* ZrTi2S6 in P-31m, No. 162: rev-vdW-DF2 net spin moment 0.00 Bohr magnetons per atom
* Th3BiSb3 in R3c, No. 161: r²SCAN+rVV10 net spin moment 0.00 Bohr magnetons per atom
* Zn3SnSe5 in P63/mmc, No. 194: r²SCAN+rVV10 net spin moment 0.00 Bohr magnetons per atom
* SrMg2O3 in P21/m, No. 11: DFT (r2SCAN) net spin moment 0.00 Bohr magnetons per atom
* Mg7Mn5V4O16 in P4mm, No. 99: r²SCAN+U net spin moment 0.00 Bohr magnetons per atom
* Bi2O3 (bismuth(III) oxide) in P31c, No. 159: DFT (PBEsol) net spin moment 0.00 Bohr magnetons per atom
* GeIr2O7 in C2/c, No. 15: r²SCAN+rVV10 net spin moment 0.00 Bohr magnetons per atom
* Ba3ZrO5 in Pnma, No. 62: DFT (r2SCAN) net spin moment 0.00 Bohr magnetons per atom